Hg$_2$ZnS$_3$ (010) in #36, film 7.0 angstroms in thickness; rMS-RPBEl; electron affinity χ 4.2 eV
TiIrSi in Pnma, Co substituting for Ti, 1 in 8; r2SCAN+rVV10; density of states within about 0.4 eV of the Fermi energy 0.552 states/eV per atom; degree of spin polarisation around E$_F$ 6.43 %; net spin magnetic moment per cell 1.762 Bohr magnetons; maximum atom-resolved spin moment 1.720 Bohr magnetons
Pb6S5Se in Pmmm, As substituting for S (site 3 of 3), 1 in 10; r2SCAN meta-GGA; a-axis lattice constant 4.224 angstrom; unit-cell edge length b 6.010 angstrom; lattice parameter c 12.78 angstrom; mean dopant-site bond length (CN = 6) 2.975 angstrom; volume change per atom -0.357 %
CeCo4B4-type YRh$_4$B$_4$; HSE06 hybrid DFT; density of states within about 0.4 eV of the Fermi energy 0.320 states/eV per atom
La$_2$Ir$_2$Pt$_2$P$_3$ (100) in #119, film 8.2 angstroms in thickness; r2SCAN meta-GGA; E$_{surf}$ 1.5 J/m2
Y3Pd2Zn in P-3m1, (10-10) surface, 8.5 Å film; PET-MAD-S 1.6 (machine-learned potential); E$_{surf}$ 1.2 J/m2
MoSeTe in #44, two-dimensional (2D) nanosheet, 2L; r2SCAN+rVV10+SOC; ionization energy 5.1 eV
SrAu$_3$Sn$_2$ in #12; vdW-DF3-opt1; density of states within about 0.4 eV of the Fermi energy 0.331 states/eV per atom
Ti$_2$Co$_3$Al$_3$ in #99, neutral missing cobalt atom (next to 2 Al, 6 Co and 4 Ti), relative to the pure elements, supercell of 32 atoms; GGA-PBEsol; defect formation enthalpy ΔH$_f$ 1.6 eV
MgTiZn$_2$ in #225; PET-MAD-S 1.6 (machine-learned potential); speed of sound (longitudinal, polycrystalline) 4.876 km s⁻¹; transverse wave speed c$_T$ in a polycrystalline solid 2.623 km s⁻¹; Θ$_D$ (elastic) 346.4 K
Mg4TeSeCl4 in C2/m; rev-vdW-DF2; m$_e$* 0.44 m_e
C15 TiCr$_2$, substitutional hafnium on the chromium site, substituted fraction x = 1/16; GGA-PBEsol; density of states within about 0.4 eV of the Fermi energy 0.783 states/eV per atom